DFT results

Calculations on monoclinic U$_{8}$C$_{7}$As$_{4}$ in No. 10 with r²SCAN yield a calculated band-gap energy of 0.00 eV. With r²SCAN, we obtain for Cu2HfZrSe4 in Fmm2 a magnetic moment of 0.25 μB/atom.